DFT results

With r²SCAN+rVV10, we obtain for GdPtCu2Zn2 (Imm2) a density of 11.35 g cm⁻³, an E_compound − E_competing phases of 29 meV per atom, a cohesive energy of the solid of 4.18 eV/atom and a density of states at the Fermi level of 0.42 per eV per atom.
With DFT (r2SCAN), we obtain for Cr3GaN (P-4m2) a density of 6.35 g cm⁻³, a cohesive energy of the solid of 3.97 eV/atom and a density of states at the Fermi level of 0.482 per eV per atom.
Calculations on Ra2TiTcO6 (Amm2) with DFT (r2SCAN) yield a formation energy per atom of -2.79 eV/atom.
With vdW-DF3-opt2, we obtain for beryllium dichloride (P-3m1) an area-normalized exfoliation energy of 16.5 meV Å⁻².